According to DFT-r2SCAN, the (010) surface of Ag2GeSTe2 (space group Cmc21) (10.9 Å film) has an electron affinity χ of 4.68 eV. At the DFT-PBEsol level, the (11-20) surface of La2LuScO6 (space group P3m1) (7.4 Å film) shows an electron affinity χ of 1.23 eV. According to optB88-vdW, a two-dimensional crystal of WMoS$_{2}$Te$_{2}$ (space group P2/m) (number of layers: 2) has an electron affinity χ of 4.98 eV. At the DFT (LDA) level, the (110) face of cadmium polonide (space group F$\bar{4}$3m) (11.8 Å thick film) shows an electron affinity χ of 4.51 eV. According to r2SCAN+D4, the (100) surface of CsNaTe (space group P4/nmm) (10.5 Å film) has an electron affinity χ of 1.40 eV. According to DFT-PBEsol, a neutral Sn vacancy in a sheet of Sn2HfF8 (33-atom cell) has an electron affinity χ of 3.39 eV. According to DFT-PBEsol, the (11$\bar{2}$0) face of ordered Sn$_{0.8}$Ge$_{0.2}$Te (space group R$\bar{3}$m) (6.6 Å thick film) (remark: doubtful: the cells may differ in a second way, such as a distortion that only some of them made, so their differences needn't come from the stated change) has an electron affinity χ of 4.32 eV. At the revTPSS level, the (010) face of Rb$_{2}$Se$_{5}$ (space group C2/m) (21.2 Å thick film) shows an electron affinity χ of 3.32 eV.